Computed values

| crystal | space group | experiment | theory | remark | result |
|---|---|---|---|---|---|
| trinickel phosphide | No. 86 | Ni3P (I-4): formation enthalpy -52.4 kcal/mol (298 K) | DFT (r2SCAN) | - | formation energy -0.4 eV/atom |
| Ba2CuZnMn2F14 | C2/c | - | r²SCAN+U | - | volume 13 Å³/atom |
| Rb2Cd2O3 | P21/c | - | DFT (r2SCAN) | - | mean electron effective mass 0.23 m_e |
| FeMoTa | No. 129 | - | DFT (r2SCAN) | - | net magnetic moment 0.0 μB/atom |
| lithium fluorosulfonate | No. 12 | - | r²SCAN+rVV10 | - | elastic constant (C44) 6.8 GPa; elastic constant (C55) 15.9 GPa; elastic constant (C66) 8.6 GPa; elastic constant (C15) 13.3 GPa; elastic constant (C25) -10.0 GPa; elastic constant (C35) 1.1 GPa |
| Al₈CdS₁₆Zn₃ | No. 160 | - | DFT (r2SCAN) | - | volume 18 Å³/atom |
| MgNi₄Si₆ | No. 121 | - | DFT (r2SCAN) | - | mean Bader basin volume (Mg) 5.5 Å³; mean Bader basin volume (Ni) 13.8 Å³; mean Bader basin volume (Si) 14.8 Å³ |
| Cs₂NdS₄Tb | No. 164 | - | r²SCAN+rVV10 shifted to the HSE06 gap | 4f levels left out | onset of direct absorption at 1 per μm 3.51 eV; calculated onset above band gap 0.48 eV; onset of direct absorption at 10 per μm 3.65 eV; direct absorption at 589 nm 0.00 per μm; efficiency of an ideal solar cell 0.5 μm thick by direct absorption 1.0 % |